Relaxed structures from a DFT study of these cases:
- C on O's site with added H near the interface of amorphous SiO2 on amorphous InGaZnO4 (model 2)
- C on O's site near the interface of amorphous SiO2 on amorphous InGaZnO4 (model 2)

They can include metastable forms and reference structures, such as a clean host or a free molecule. Learned potentials proposed many of the starting structures, and made any amorphous part.

A periodic cell (CGa20HIn20O149Si35Zn20, charge +3), relaxed in r2SCAN:
246
Lattice="11 0 0 0 11 0 0 0 26.7144" pbc="T T T"
O 4.781 3.097 0.033
O 7.043 1.413 0.142
In 8.446 5.806 0.087
O 3.505 9.027 0.111
Zn 10.776 3.492 0.631
O 7.295 3.918 0.578
O 6.694 6.885 0.725
O 9.682 10.445 0.791
Zn 5.881 0.141 0.922
O 6.787 9.457 0.872
Ga 2.539 10.47 1.086
O 9.76 7.719 1.208
Zn 2.716 7.534 1.254
Zn 2.43 2.516 1.748
O 3.994 6.202 1.74
O 4.206 0.053 1.765
O 1.437 9.154 1.818
O 9.778 2.418 2.026
O 1.119 4.07 2.017
O 9.14 5.3 2.072
Zn 10.568 0.559 2.16
O 1.544 0.843 2.188
In 8.507 9.139 2.167
Zn 10.8 6.534 2.293
In 7.984 3.439 2.576
In 5.761 6.644 2.607
O 1.541 6.821 2.989
O 3.525 3.242 3.105
O 6.662 1.977 3.235
In 2.874 5.204 3.214
O 7.511 7.636 3.425
Ga 4.603 10.258 3.433
O 9.095 10.749 3.393
Ga 1.693 8.587 3.634
In 0.066 3.41 3.671
O 6.837 5.068 3.668
O 3.6 8.739 3.692
O 6.421 10.178 3.699
Ga 8.583 6.003 3.777
Zn 4.932 2.357 4.038
Ga 7.501 0.63 4.19
Zn 1.976 0.803 4.168
O 9.239 4.085 4.391
O 10.125 6.811 4.363
O 3.884 0.616 4.466
O 4.498 6.243 4.507
O 0.982 10.028 4.604
O 0.46 1.793 4.835
Zn 10.216 0.122 5.037
O 1.701 4.659 5.101
Zn 6.873 8.677 5.112
Ga 5.867 5.16 5.342
O 8.688 1.319 5.43
Ga 3.807 7.735 5.508
O 4.793 3.621 5.645
O 1.865 7.834 5.579
In 0.433 6.283 5.928
O 5.08 9.026 5.99
Ga 2.96 3.661 6.095
O 6.719 6.804 6.112
O 8.367 9.507 6.06
O 6.19 1.004 6.184
In 9.158 3.183 6.328
In 4.374 0.07 6.472
O 2.653 1.872 6.54
O 7.225 4.324 6.517
Ga 1.153 9.539 6.462
O 9.77 5.374 6.918
O 0.003 10.996 6.907
Zn 7.881 0.315 7.056
Ga 8.031 5.934 7.053
Ga 0.897 1.575 7.191
Zn 6.258 2.696 7.224
O 3.933 6.791 7.181
O 2.731 9.979 7.302
O 10.931 3.111 7.488
O 10.941 8.409 7.521
Ga 9.12 8.816 7.541
Zn 5.629 7.511 7.737
O 8.165 2.11 7.913
O 3.085 4.15 7.88
O 1.09 6.209 8.267
Ga 2.916 5.91 8.371
O 8.41 7.258 8.381
O 4.518 0.793 8.59
Zn 3.206 2.332 8.632
Zn 10.763 4.721 8.627
O 8.412 10.112 8.684
O 1.543 1.397 9.012
O 6.25 5.886 9.039
O 5.475 8.945 8.982
O 6.21 3.103 9.213
Ga 0.748 7.978 9.194
In 3.619 9.9 9.182
Ga 8.234 2.768 9.637
O 2.568 8.069 9.704
O 8.959 4.568 9.804
Ga 7.899 6.104 9.83
Zn 9.838 10.804 9.836
Ga 5.303 4.568 9.983
O 9.758 1.712 10.081
O 3.613 5.671 10.179
In 7.093 9.237 10.156
O 0.283 9.534 10.208
Ga 0.496 2.178 10.258
In 5.32 1.487 10.416
O 3.948 3.143 10.43
O 10.835 6.71 10.5
O 0.862 3.977 10.684
O 3.443 10.925 11.051
Ga 2.648 4.322 11.23
O 7.76 7.379 11.181
O 7.423 2.189 11.292
Ga 3.311 7.326 11.277
O 8.711 10.03 11.372
O 6.076 10.733 11.368
O 6.079 4.881 11.731
C 10.438 6.612 11.675
In 1.482 10.385 11.714
O 5.011 7.964 11.806
O 0.797 1.321 11.86
Zn 10.553 4.617 12.122
O 2.339 6.107 12.407
In 7.686 0.499 12.525
O 2.636 8.763 12.468
In 9.388 8.458 12.568
In 4.468 9.879 12.601
Zn 6.822 3.454 12.714
In 6.348 6.687 12.689
O 2.884 3.588 12.894
Zn 1.465 7.551 13.47
O 6.276 1.839 13.571
In 1.424 2.218 13.606
O 0.243 9.09 13.578
O 10.487 3.316 13.656
O 8.164 7.03 13.927
O 1.806 0.163 13.981
O 8.173 4.373 14.047
H 8.278 5.359 14.001
O 8.452 10.217 13.966
In 3.088 5.123 14.292
O 5.277 10.584 14.303
O 5.033 6.251 14.373
Si 0.843 10.127 14.744
Si 5.409 1.114 14.758
Si 9.425 3.598 14.878
O 3.941 1.788 14.963
O 2.005 6.729 15.191
O 1.91 3.42 15.277
O 10.584 10.886 15.4
O 8.689 2.302 15.507
Si 8.101 7.498 15.526
Si 9.109 10.213 15.453
Si 5.203 7.225 15.71
O 6.587 8.039 15.666
O 4.013 8.304 15.71
O 9.215 8.627 15.797
O 1.583 9.241 15.859
Si 3.175 2.74 16.022
O 10.07 4.536 16.029
O 6.212 1.424 16.13
O 4.161 4.057 16.197
Si 2.497 7.96 16.183
Si 7.755 1.475 16.604
O 8.359 6.312 16.564
O 8.286 10.959 16.595
O 5.138 6.298 17.02
O 2.72 1.951 17.305
Si 9.492 5.405 17.308
Si 4.899 4.778 17.488
O 2.495 7.608 17.727
O 6.281 4.061 17.808
O 7.862 2.052 18.089
O 10.557 6.272 18.152
O 0.552 0.788 18.356
O 8.789 4.455 18.38
Si 1.847 1.759 18.648
Si 7.527 3.514 18.696
O 3.862 4.664 18.692
O 1.318 3.174 19.21
Si 2.588 7.893 19.325
O 9.851 9.739 19.288
Si 10.786 0.048 19.596
O 3.051 9.397 19.648
O 2.893 1.051 19.654
Si 10.851 6.55 19.76
O 1.135 7.514 19.892
O 3.671 6.923 19.994
Si 3.848 5.34 20.182
O 7.237 3.501 20.259
O 9.847 1.12 20.385
O 0.108 5.119 20.491
O 9.66 7.4 20.464
Si 2.582 10.699 20.494
Si 1.224 3.944 20.641
Si 9.259 8.964 20.636
O 0.98 10.61 20.612
O 5.276 5.15 20.845
O 2.645 4.644 20.986
O 7.667 9.039 20.977
Si 6.436 4.234 21.467
Si 9.352 0.562 21.838
O 0.958 2.811 21.77
O 9.816 9.959 21.85
O 7.733 0.514 21.948
O 3.238 10.855 21.936
Si 7.185 9.986 22.235
O 5.729 3.059 22.308
O 7.37 5.206 22.31
O 5.59 9.865 22.307
O 10.024 1.481 22.982
Si 4.364 10.602 23.049
Si 0.46 2.218 23.185
O 8.697 7.323 23.311
O 9.672 4.963 23.423
Si 8.26 5.767 23.532
O 4.939 0.96 23.714
Si 5.284 2.529 23.739
O 7.808 9.678 23.712
O 1.369 1.163 24.05
O 3.711 9.731 24.232
O 3.92 3.271 24.268
O 0.5 3.42 24.252
O 0.991 5.938 24.326
Si 8.828 8.574 24.331
Si 10.814 4.842 24.525
O 10.298 9.029 24.75
O 6.473 2.859 24.803
O 3.28 7.202 24.88
O 7.588 5.551 24.956
Si 3.974 8.595 25.336
O 5.576 8.367 25.412
Si 2.088 6.276 25.458
Si 1.185 1.226 25.668
Si 3.467 3.443 25.8
O 8.146 8.123 25.77
O 2.746 4.865 26.03
O 10.267 4.859 26.075
O 10.754 1.791 26.225
O 2.372 2.278 26.326
O 1.481 10.763 26.289
Si 6.402 2.896 26.419
Si 6.717 8.223 26.514
O 1.332 7.086 26.645
Zn 8.986 1.016 26.678
In 0.019 8.923 26.668

A periodic cell (CGa20HIn20O149Si35Zn20, charge +3), relaxed in r2SCAN:
246
Lattice="11 0 0 0 11 0 0 0 26.7144" pbc="T T T"
O 4.774 3.141 0.003
Zn 9.001 1.081 0.058
O 7.031 1.455 0.144
In 8.455 5.844 0.105
O 3.503 9.017 0.136
Zn 10.77 3.498 0.584
O 7.279 3.958 0.569
O 6.708 6.924 0.746
O 9.679 10.453 0.816
Zn 5.88 0.192 0.94
O 6.755 9.488 0.89
Ga 2.537 10.468 1.085
Zn 2.699 7.519 1.244
O 9.747 7.71 1.197
Zn 2.424 2.507 1.709
O 3.983 6.191 1.728
O 4.201 0.054 1.774
O 1.421 9.153 1.814
O 9.716 2.383 1.938
O 1.101 4.056 1.979
O 9.146 5.286 2.07
Zn 10.576 0.539 2.196
O 1.546 0.837 2.179
In 8.488 9.131 2.156
Zn 10.789 6.532 2.29
In 7.95 3.423 2.548
In 5.745 6.646 2.602
O 1.531 6.809 2.985
O 3.513 3.223 3.077
O 6.64 1.943 3.216
In 2.868 5.184 3.198
O 7.505 7.625 3.429
Ga 4.589 10.24 3.432
O 9.073 10.72 3.408
In 0.029 3.401 3.612
O 6.815 5.051 3.642
Ga 1.677 8.579 3.627
O 3.584 8.721 3.693
O 6.401 10.15 3.727
Ga 8.564 5.983 3.761
Zn 4.908 2.326 4.016
Ga 7.478 0.608 4.19
Zn 1.963 0.797 4.172
O 9.207 4.039 4.358
O 10.108 6.784 4.358
O 3.868 0.594 4.472
O 4.477 6.22 4.496
O 0.973 10.009 4.606
O 0.404 1.768 4.739
Zn 10.205 0.114 5.029
O 1.694 4.617 5.072
Zn 6.867 8.659 5.126
Ga 5.847 5.13 5.321
O 8.658 1.282 5.433
Ga 3.78 7.709 5.5
O 4.768 3.589 5.627
O 1.834 7.812 5.58
In 0.438 6.227 5.892
O 5.058 8.987 5.998
Ga 2.931 3.602 6.075
O 6.71 6.772 6.081
O 6.163 0.97 6.191
O 8.313 9.492 6.163
In 9.154 3.131 6.306
In 4.353 0.031 6.477
O 2.591 1.824 6.531
O 7.224 4.29 6.476
Ga 1.127 9.505 6.469
O 9.781 5.297 6.853
O 10.975 10.967 6.885
Ga 8.056 5.902 6.973
Zn 7.853 0.272 7.077
Zn 6.24 2.677 7.181
O 3.902 6.758 7.168
Ga 0.873 1.509 7.261
O 2.703 9.956 7.308
O 10.907 3.045 7.502
O 10.924 8.436 7.606
Ga 9.09 8.801 7.636
Zn 5.605 7.495 7.706
O 8.154 2.046 7.91
O 3.061 4.094 7.861
O 1.072 6.163 8.207
Ga 2.89 5.851 8.336
O 8.456 7.161 8.331
O 4.469 0.784 8.595
Zn 3.158 2.304 8.649
Zn 10.737 4.671 8.595
O 8.346 10.02 8.838
O 6.21 5.903 8.988
O 5.412 8.926 8.955
O 1.526 1.305 9.059
O 6.189 3.133 9.133
Ga 0.689 7.884 9.23
In 3.576 9.894 9.195
Ga 8.235 2.718 9.618
O 8.942 4.503 9.726
Ga 7.878 6.029 9.754
O 2.469 8.101 9.779
Ga 5.28 4.58 9.927
O 9.73 1.634 10.131
O 3.584 5.667 10.147
Zn 9.66 10.725 10.086
In 5.358 1.541 10.345
Ga 0.484 2.049 10.339
In 6.945 9.155 10.252
O 3.95 3.148 10.419
O 10.912 6.47 10.446
O 0.014 9.288 10.458
O 0.894 3.835 10.734
O 7.812 7.303 11.095
O 3.313 10.828 11.071
O 7.352 2.177 11.244
Ga 2.658 4.27 11.268
Ga 3.34 7.293 11.273
O 5.953 10.769 11.313
O 6.111 4.903 11.643
C 10.538 6.388 11.632
O 8.5 9.909 11.635
O 5.07 8.013 11.745
In 1.427 10.214 11.755
O 0.721 1.161 11.938
Zn 10.654 4.473 12.204
In 9.567 8.286 12.302
O 2.398 6.007 12.412
O 2.693 8.636 12.535
In 7.462 0.517 12.587
In 6.382 6.69 12.627
In 4.405 9.909 12.643
Zn 6.898 3.521 12.665
O 2.874 3.466 12.918
Zn 1.521 7.442 13.529
O 0.296 9.043 13.549
O 6.165 2.055 13.592
In 1.439 2.059 13.652
O 10.571 3.29 13.743
O 8.213 7.051 13.798
H 8.352 5.424 13.919
O 2.014 10.996 13.947
O 8.283 4.429 13.953
O 8.703 0.379 14.109
O 5.545 10.668 14.158
In 3.131 4.993 14.304
O 5.052 6.195 14.287
Si 0.966 10.039 14.725
Si 5.524 1.17 14.791
Si 9.497 3.721 14.908
O 4.008 1.636 15.135
O 2.063 6.593 15.235
O 1.931 3.251 15.309
Si 8.131 7.717 15.319
O 9.065 9.012 15.271
Si 9.26 10.626 15.377
O 10.853 10.956 15.416
O 6.566 8.076 15.463
Si 5.238 7.186 15.602
O 4.028 8.245 15.647
O 8.758 2.587 15.75
O 10.121 4.819 15.927
O 1.586 9.087 15.855
O 6.391 1.387 16.137
Si 3.209 2.657 16.091
O 4.148 4.033 16.193
Si 2.549 7.853 16.199
O 8.556 6.736 16.502
Si 7.888 1.587 16.718
O 8.616 0.15 16.752
O 5.25 6.267 16.919
Si 9.51 5.634 17.224
O 2.802 1.965 17.439
Si 4.858 4.808 17.48
O 2.603 7.578 17.756
O 6.147 4.014 17.937
O 7.876 2.158 18.212
O 8.642 4.671 18.155
O 10.592 6.345 18.178
O 0.576 0.806 18.389
O 3.754 4.853 18.627
Si 1.847 1.791 18.723
Si 7.528 3.651 18.708
O 1.294 3.219 19.223
Si 2.618 7.942 19.347
O 9.837 9.756 19.304
Si 10.781 0.057 19.607
O 3.055 9.465 19.615
O 2.855 1.116 19.787
Si 10.871 6.609 19.782
O 1.151 7.581 19.888
O 3.675 7.004 20.1
Si 3.832 5.407 20.168
O 7.412 3.719 20.296
O 9.855 1.142 20.39
O 0.124 5.177 20.511
O 9.675 7.434 20.502
Si 2.559 10.711 20.534
O 0.96 10.587 20.628
Si 1.225 3.989 20.653
O 5.286 5.147 20.737
Si 9.252 8.992 20.659
O 2.66 4.672 20.983
O 7.659 9.057 20.995
Si 6.47 4.345 21.46
Si 9.339 0.598 21.838
O 0.952 2.855 21.775
O 7.718 0.547 21.932
O 9.798 9.994 21.87
O 3.198 10.795 21.986
Si 7.176 10.021 22.24
O 5.791 3.138 22.283
O 5.583 9.884 22.315
O 7.278 5.382 22.353
O 10.007 1.52 22.98
Si 4.369 10.634 23.064
Si 0.444 2.253 23.183
O 8.728 7.393 23.348
O 9.614 4.996 23.422
O 4.948 1.027 23.641
Si 8.234 5.856 23.559
Si 5.309 2.59 23.698
O 7.793 9.738 23.724
O 1.367 1.2 24.033
O 3.939 3.323 24.231
O 0.47 3.46 24.242
O 0.951 5.98 24.299
O 3.757 9.818 24.307
Si 8.828 8.656 24.355
Si 10.777 4.879 24.505
O 6.484 2.898 24.785
O 3.238 7.262 24.843
O 10.297 9.119 24.767
O 7.572 5.638 24.986
Si 2.062 6.313 25.421
O 5.564 8.345 25.423
Si 3.971 8.618 25.351
Si 1.196 1.239 25.652
Si 3.467 3.482 25.76
O 8.144 8.207 25.792
O 2.735 4.902 25.978
O 10.252 4.891 26.062
O 10.77 1.802 26.209
O 2.382 2.306 26.294
O 1.502 10.78 26.277
Si 6.396 2.934 26.401
Si 6.708 8.256 26.525
O 1.315 7.103 26.628
In 0.011 8.946 26.676

A periodic cell (CGa20HIn20O149Si35Zn20, charge +3), relaxed in r2SCAN:
246
Lattice="11 0 0 0 11 0 0 0 26.7144" pbc="T T T"
In 0.007 8.986 0.017
In 8.429 5.797 0.088
O 3.523 9.015 0.127
Zn 9.058 1.109 0.206
O 7.03 1.441 0.162
Zn 10.772 3.485 0.542
O 7.267 3.941 0.538
O 6.712 6.894 0.75
Zn 5.903 0.162 0.937
O 6.774 9.455 0.92
O 9.754 10.489 0.985
Ga 2.563 10.465 1.074
Zn 2.683 7.524 1.201
O 9.738 7.734 1.237
Zn 2.41 2.486 1.675
O 3.941 6.208 1.727
O 9.628 2.393 1.846
O 1.468 9.111 1.812
O 4.251 10.979 1.789
O 1.075 4.032 1.961
O 1.647 0.791 2.146
O 9.094 5.283 2.095
In 8.486 9.14 2.216
Zn 10.718 6.514 2.317
Zn 10.596 0.615 2.409
In 7.89 3.391 2.537
In 5.72 6.616 2.59
O 3.498 3.236 3.033
O 1.45 6.768 3.039
In 2.809 5.166 3.159
O 6.622 1.929 3.324
Ga 4.565 10.183 3.447
O 7.453 7.588 3.463
O 8.941 10.691 3.532
In 10.981 3.426 3.604
O 6.745 5.013 3.647
Ga 1.632 8.541 3.62
Ga 8.484 5.936 3.803
O 3.523 8.687 3.789
O 6.345 10.097 3.837
Zn 4.846 2.311 3.997
Zn 1.927 0.723 4.216
O 0.174 1.52 4.268
Ga 7.386 0.581 4.352
O 9.157 4.003 4.375
O 10.007 6.757 4.42
O 3.856 0.557 4.468
O 4.418 6.172 4.477
O 0.937 9.897 4.673
O 1.509 4.501 5.04
Zn 10.102 10.975 5.121
Zn 6.904 8.607 5.157
Ga 5.75 5.082 5.33
Ga 3.706 7.626 5.504
O 8.619 1.222 5.612
O 4.608 3.546 5.638
O 1.76 7.664 5.693
In 0.285 6.132 5.912
Ga 2.768 3.48 6.039
O 5.011 8.919 6.051
O 6.144 0.916 6.231
O 6.662 6.713 6.18
O 8.304 9.476 6.237
O 2.381 1.679 6.326
In 9.02 3.12 6.331
O 7.09 4.196 6.412
In 4.298 0.002 6.471
Ga 1.103 9.357 6.54
O 10.938 10.842 6.927
O 9.642 5.178 7.009
O 3.945 6.594 7.14
Zn 7.799 0.279 7.232
Zn 6.096 2.657 7.193
Ga 7.834 5.768 7.26
O 2.686 9.886 7.299
Ga 0.866 1.341 7.387
O 10.808 2.83 7.458
Zn 5.542 7.671 7.548
Ga 9.159 8.835 7.692
O 2.688 3.963 7.824
O 10.979 8.406 7.838
O 7.976 2.151 8.092
Ga 2.898 5.733 8.322
O 1.049 6.029 8.4
O 8.562 7.227 8.364
Zn 10.955 4.426 8.48
O 4.459 0.621 8.592
Zn 3.282 2.353 8.759
O 5.382 3.122 8.948
O 8.322 10.044 8.901
O 7.004 5.436 8.999
O 1.62 1.218 9.101
O 5.309 8.62 9.154
In 3.523 9.786 9.184
Ga 0.633 7.62 9.448
Ga 8.549 2.607 9.736
Ga 5.554 4.705 9.844
Ga 8.581 6.09 9.843
O 2.473 7.949 9.782
O 9.342 4.335 10.015
O 3.873 5.6 9.951
O 9.962 1.527 10.201
Zn 9.677 10.649 10.178
In 6.893 9.104 10.339
In 5.29 1.473 10.382
Ga 0.727 2.004 10.469
O 3.589 2.633 10.746
O 10.47 6.612 10.747
O 0.046 9.246 10.711
O 1.066 3.825 10.771
O 7.324 2.197 11.096
Ga 3.632 7.248 11.137
O 7.852 7.238 11.115
O 3.416 10.644 11.089
Ga 2.839 4.12 11.433
O 5.979 10.757 11.378
Zn 10.535 4.711 11.595
O 5.852 4.868 11.678
O 8.497 9.88 11.662
In 1.563 10.215 11.832
O 5.255 7.957 11.908
In 9.594 8.138 11.998
O 0.858 1.177 12.118
O 2.83 5.882 12.254
O 2.686 8.454 12.466
In 7.504 0.529 12.604
Zn 6.91 3.524 12.559
In 6.686 6.511 12.736
In 4.433 9.809 12.785
O 2.76 3.557 13.232
Zn 1.611 7.019 13.167
O 10.446 3.924 13.446
O 8.06 4.885 13.43
O 6.144 2.061 13.492
In 1.028 2.431 13.714
O 9.123 0.881 13.776
O 8.466 7.585 13.783
O 0.323 9.222 13.806
O 2.427 10.722 13.89
C 0.101 7.963 13.982
O 5.663 10.705 14.203
In 3.504 5.127 14.281
O 5.298 6.259 14.362
Si 9.194 4.32 14.482
Si 5.572 1.236 14.777
Si 1.314 10.243 14.893
H 10.849 7.677 15.01
Si 9.532 0.178 15.146
O 2.217 6.672 15.117
O 0.187 0.321 15.223
O 4.074 1.689 15.189
O 8.986 9.666 15.19
O 8.469 3.125 15.287
Si 8.295 8.229 15.286
O 1.637 2.833 15.571
O 6.702 8.168 15.562
O 4.145 8.325 15.606
O 9.79 5.274 15.664
Si 5.383 7.279 15.661
O 1.667 9.171 16.01
O 6.537 1.515 16.051
Si 3.11 2.59 16.116
Si 2.668 7.891 16.15
O 3.901 4.114 16.177
O 9.045 0.876 16.492
Si 7.999 2.092 16.455
O 8.992 7.489 16.523
O 5.198 6.301 16.925
Si 9.381 6.016 17.078
Si 4.679 4.862 17.47
O 3.019 1.998 17.58
O 2.719 7.538 17.691
O 8.128 5.326 17.822
O 8.104 2.713 17.924
O 5.917 3.977 17.911
O 10.561 6.193 18.151
O 0.687 0.814 18.388
Si 7.422 4.038 18.522
O 3.626 4.967 18.65
Si 1.946 1.808 18.776
O 1.356 3.229 19.248
O 9.857 9.787 19.249
Si 2.618 7.957 19.274
O 3.024 9.495 19.497
Si 10.825 0.072 19.572
Si 10.865 6.581 19.721
O 1.128 7.58 19.723
O 2.882 1.125 19.902
O 7.446 4.021 20.122
O 3.628 7.073 20.149
Si 3.788 5.476 20.204
O 9.891 1.153 20.355
O 9.685 7.443 20.425
O 0.14 5.19 20.511
Si 2.561 10.671 20.53
Si 9.276 9.004 20.601
O 0.963 10.555 20.614
Si 1.241 4.003 20.671
O 5.259 5.22 20.723
O 2.656 4.709 21.043
O 7.685 9.051 20.953
Si 6.517 4.482 21.387
Si 9.364 0.598 21.799
O 0.954 2.866 21.78
O 9.815 9.991 21.826
O 7.743 0.538 21.888
O 3.189 10.607 21.984
O 5.936 3.233 22.23
Si 7.213 10.01 22.208
O 7.311 5.525 22.289
O 5.621 9.861 22.287
O 10.016 1.513 22.954
Si 4.409 10.627 23.02
Si 0.444 2.252 23.18
O 4.95 1.091 23.423
O 9.604 4.98 23.402
O 8.836 7.412 23.382
Si 8.261 5.898 23.539
Si 5.369 2.629 23.603
O 7.813 9.731 23.698
O 1.379 1.199 24.012
O 4.003 3.358 24.165
O 0.46 3.46 24.24
O 0.942 5.987 24.269
Si 8.856 8.687 24.378
O 3.877 9.902 24.355
Si 10.771 4.883 24.487
O 6.515 2.836 24.748
O 3.214 7.326 24.789
O 10.292 9.213 24.828
O 7.562 5.656 24.947
Si 3.998 8.64 25.342
Si 2.065 6.34 25.375
O 5.578 8.304 25.439
Si 1.225 1.23 25.635
Si 3.494 3.498 25.691
O 8.156 8.21 25.798
O 2.77 4.928 25.903
O 10.242 4.902 26.047
O 10.808 1.79 26.204
O 2.411 2.324 26.235
O 1.541 10.77 26.252
Si 6.402 2.9 26.362
Si 6.725 8.235 26.539
O 1.311 7.105 26.596
O 4.787 3.147 26.662

A periodic cell (CGa20HIn20O149Si35Zn20, charge +3), relaxed in r2SCAN:
246
Lattice="11 0 0 0 11 0 0 0 26.7144" pbc="T T T"
Zn 9.003 1.079 0.046
O 4.777 3.144 0.004
O 7.036 1.458 0.142
In 8.46 5.849 0.106
O 3.506 9.023 0.133
Zn 10.775 3.503 0.585
O 7.282 3.961 0.57
O 6.71 6.928 0.743
O 9.681 10.458 0.812
Zn 5.884 0.196 0.938
O 6.759 9.492 0.887
Ga 2.54 10.473 1.083
Zn 2.704 7.525 1.243
O 9.749 7.716 1.197
Zn 2.428 2.511 1.711
O 3.986 6.196 1.727
O 4.205 0.059 1.772
O 1.425 9.158 1.812
O 9.726 2.391 1.945
O 1.108 4.061 1.98
O 9.151 5.291 2.07
Zn 10.578 0.545 2.191
O 1.548 0.842 2.178
In 8.491 9.138 2.157
Zn 10.792 6.539 2.29
In 7.956 3.428 2.549
In 5.749 6.649 2.601
O 1.534 6.814 2.985
O 3.517 3.228 3.078
O 6.645 1.948 3.216
In 2.87 5.189 3.196
O 7.508 7.629 3.427
Ga 4.594 10.245 3.429
O 9.078 10.727 3.406
In 0.033 3.402 3.611
O 6.82 5.056 3.642
Ga 1.683 8.585 3.626
O 3.589 8.726 3.691
O 6.406 10.155 3.723
Ga 8.569 5.988 3.761
Zn 4.914 2.333 4.015
Ga 7.481 0.614 4.195
Zn 1.968 0.803 4.171
O 9.213 4.046 4.359
O 10.112 6.79 4.359
O 3.874 0.598 4.47
O 4.483 6.224 4.495
O 0.979 10.015 4.605
O 0.414 1.776 4.747
Zn 10.212 0.12 5.026
O 1.701 4.624 5.073
Zn 6.873 8.663 5.123
Ga 5.854 5.136 5.321
O 8.667 1.289 5.432
Ga 3.787 7.713 5.498
O 4.777 3.593 5.628
O 1.84 7.818 5.579
In 0.444 6.233 5.891
O 5.065 8.992 5.996
Ga 2.938 3.609 6.074
O 6.716 6.777 6.08
O 6.173 0.973 6.184
O 8.321 9.496 6.156
In 9.161 3.138 6.307
In 4.362 0.035 6.474
O 2.6 1.831 6.53
O 7.231 4.295 6.476
Ga 1.134 9.511 6.467
O 9.788 5.304 6.855
O 10.981 10.972 6.884
Ga 8.062 5.908 6.973
Zn 7.863 0.277 7.076
Zn 6.248 2.681 7.18
O 3.909 6.764 7.167
Ga 0.879 1.516 7.254
O 2.711 9.961 7.305
O 10.913 3.05 7.504
O 10.93 8.44 7.602
Ga 9.097 8.805 7.629
Zn 5.612 7.499 7.705
O 8.159 2.052 7.91
O 3.068 4.1 7.861
O 1.08 6.169 8.207
Ga 2.897 5.858 8.336
O 8.459 7.169 8.33
O 4.478 0.788 8.591
Zn 3.166 2.308 8.646
Zn 10.746 4.677 8.597
O 8.355 10.028 8.827
O 6.215 5.907 8.99
O 5.421 8.932 8.953
O 1.532 1.311 9.054
O 6.196 3.137 9.135
Ga 0.697 7.89 9.227
In 3.583 9.898 9.191
Ga 8.24 2.725 9.618
O 8.947 4.51 9.726
Ga 7.883 6.036 9.755
O 2.478 8.103 9.773
Ga 5.287 4.584 9.93
O 9.736 1.642 10.128
O 3.59 5.671 10.147
Zn 9.673 10.732 10.073
In 6.956 9.164 10.245
In 5.362 1.543 10.345
Ga 0.49 2.058 10.332
O 3.956 3.151 10.417
O 10.912 6.477 10.443
O 0.026 9.297 10.451
O 0.898 3.845 10.729
O 7.817 7.311 11.096
O 3.321 10.836 11.066
O 7.36 2.185 11.246
Ga 2.662 4.277 11.263
Ga 3.343 7.299 11.272
O 5.963 10.773 11.312
O 6.115 4.91 11.647
C 10.541 6.396 11.629
O 8.514 9.919 11.619
O 5.072 8.015 11.744
In 1.432 10.228 11.753
O 0.73 1.175 11.933
Zn 10.654 4.477 12.2
In 9.573 8.296 12.3
O 2.397 6.017 12.411
O 2.692 8.646 12.53
In 7.478 0.522 12.58
In 6.39 6.7 12.63
In 4.41 9.911 12.636
Zn 6.894 3.525 12.669
O 2.883 3.478 12.913
Zn 1.521 7.454 13.526
O 0.293 9.054 13.549
O 6.186 2.048 13.598
In 1.448 2.073 13.648
O 10.569 3.287 13.737
O 8.223 7.071 13.801
O 2.008 0.01 13.946
H 8.362 5.426 13.924
O 8.286 4.434 13.962
O 8.669 0.295 14.128
O 5.53 10.666 14.16
In 3.138 5.007 14.3
O 5.062 6.207 14.29
Si 0.962 10.051 14.726
Si 5.526 1.167 14.79
Si 9.498 3.712 14.909
O 4.014 1.653 15.125
O 2.068 6.606 15.231
O 1.94 3.269 15.303
Si 8.14 7.703 15.337
O 9.105 8.976 15.353
Si 9.261 10.595 15.409
O 10.848 10.961 15.422
O 6.578 8.084 15.473
Si 5.245 7.2 15.605
O 4.034 8.259 15.643
O 8.754 2.568 15.733
O 10.132 4.795 15.938
O 1.591 9.1 15.85
O 6.388 1.375 16.14
Si 3.216 2.671 16.087
O 4.158 4.043 16.192
Si 2.555 7.866 16.194
O 8.53 6.681 16.498
Si 7.886 1.578 16.718
O 8.617 0.145 16.774
O 5.245 6.283 16.923
Si 9.516 5.614 17.23
O 2.803 1.974 17.43
Si 4.867 4.819 17.479
O 2.608 7.588 17.751
O 6.168 4.037 17.928
O 7.868 2.155 18.209
O 8.674 4.649 18.18
O 10.591 6.354 18.169
O 0.58 0.813 18.385
O 3.766 4.851 18.63
Si 1.852 1.798 18.717
Si 7.534 3.648 18.712
O 1.3 3.224 19.22
Si 2.622 7.948 19.341
O 9.843 9.762 19.302
Si 10.787 0.065 19.604
O 3.059 9.47 19.613
O 2.862 1.122 19.778
Si 10.874 6.616 19.775
O 1.154 7.587 19.88
O 3.678 7.008 20.094
Si 3.837 5.412 20.168
O 7.404 3.71 20.298
O 9.858 1.149 20.387
O 0.128 5.184 20.503
O 9.679 7.44 20.497
Si 2.565 10.719 20.53
Si 1.229 3.996 20.649
O 0.966 10.597 20.625
O 5.289 5.156 20.744
Si 9.257 8.998 20.656
O 2.662 4.679 20.981
O 7.664 9.063 20.993
Si 6.469 4.345 21.462
Si 9.343 0.604 21.835
O 0.954 2.862 21.773
O 7.723 0.553 21.931
O 9.803 10 21.867
O 3.205 10.805 21.981
Si 7.181 10.026 22.238
O 5.786 3.14 22.284
O 5.588 9.889 22.314
O 7.285 5.378 22.354
O 10.012 1.526 22.978
Si 4.373 10.637 23.062
Si 0.448 2.259 23.18
O 8.729 7.395 23.345
O 9.62 5 23.421
O 4.951 1.028 23.646
Si 8.239 5.857 23.559
Si 5.309 2.592 23.701
O 7.798 9.742 23.722
O 1.37 1.205 24.032
O 3.939 3.324 24.234
O 0.474 3.464 24.242
O 0.957 5.984 24.299
O 3.757 9.817 24.301
Si 8.831 8.657 24.353
Si 10.783 4.883 24.506
O 6.485 2.903 24.786
O 3.244 7.263 24.843
O 10.301 9.119 24.764
O 7.577 5.639 24.987
Si 3.974 8.621 25.349
Si 2.067 6.316 25.422
O 5.568 8.352 25.42
Si 1.198 1.244 25.651
Si 3.469 3.485 25.763
O 8.147 8.21 25.79
O 2.737 4.905 25.981
O 10.256 4.894 26.063
O 10.771 1.806 26.208
O 2.384 2.31 26.295
O 1.503 10.784 26.276
Si 6.399 2.938 26.401
Si 6.712 8.26 26.523
O 1.319 7.108 26.628
In 0.014 8.949 26.674
